First-principles data

* Rb$_{3}$MoF$_{7}$ in Cm, #8: r2SCAN+U nearest neighbours (Mo–F) 2.02 Å, nearest neighbours (Rb–F) 2.69 Å
* BaPdBi in P$\bar{6}$m2, #187: r2SCAN+rVV10 bulk modulus 51 GPa
* MgCr$_{4}$S$_{8}$ in R$\bar{3}$m, #166: DFT-r2SCAN electrons per atom (filled shells, Cr 3d) 4.7, band centre from the Fermi level (filled shells, Cr 3d) -2.19 eV, electrons per atom (filled shells, S 3p) 4.7, band centre from the Fermi level (filled shells, S 3p) -2.83 eV
* Ti$_{2}$Ni$_{2}$Cu$_{2}$InGa in P$\bar{4}$m2, #115: DFT-r2SCAN elastic constant (C11) 264 GPa, elastic constant (C12) 69.9 GPa, elastic constant (C13) 140 GPa, elastic constant (C33) 193 GPa, elastic constant (C44) 96.8 GPa, elastic constant (C66) 27.4 GPa
* K$_{2}$CeScTe$_{4}$ in P2/m, #10: r2SCAN+rVV10 field gradient Vzz (Sc) 0.46 ×10²¹ V/m², field gradient's asymmetry (Sc) 0.72, quadrupole coupling size (Sc) 2.43 MHz, highest NQR line (Sc) 0.492 MHz
* Mn3Fe(PO4)4 in Pm: r2SCAN+U effective density of valence states at 300 K 1.7e+20 per cm³, distance to the next valence band of its spin 0.13 eV, distance to the valence top of the other spin 0.03 eV
* La$_{3}$IrSb in Pnma, #62: r2SCAN+rVV10 volume 30.4 Å³/atom
* Fe$_{2}$Ga in Pnma, #62: DFT-r2SCAN states at the Fermi level 0.41 per eV per atom
* WMo in Cmmm, #65: DFT-r2SCAN states at Fermi level with spin-orbit coupling 0.45 per eV per atom
* V2Ru in P-3m1: DFT-r2SCAN shear modulus 114 GPa, Young's modulus 299 GPa, Poisson ratio 0.30, density 8.52 g/cm³, hydrostatic bulk modulus 254 GPa, universal anisotropy index 0.51
* Sr$_{2}$PtSn$_{6}$ in Amm2, #38: DFT-r2SCAN width of hyperbolic range 0.04 eV, mean interband ε2 from 800 to 2500 nm 26
* CsNaOs$_{2}$O$_{8}$ in P$\bar{3}$m1, #164: DFT-r2SCAN mean Bader charge (Cs) 0.92 e, mean Bader charge (Na) 0.91 e, mean Bader charge (Os) 2.59 e, mean Bader charge (O) -0.88 e